Calculated properties

monoclinic TaAuCa2O6 (P2_1/m, no. 11) | DFT-r2SCAN | volume per atom: 13 Å³ per atom
tetragonal Zn4Co (I4/m, no. 87) | DFT-r2SCAN | volume per atom: 13 Å³ per atom
tetragonal AlCd2AgTe4 (I-4, no. 82) | DFT-r2SCAN | volume per atom: 33 Å³ per atom
tetragonal Nb5S2 (I4/mmm, no. 139) | rev-vdW-DF2 | volume per atom: 17 Å³ per atom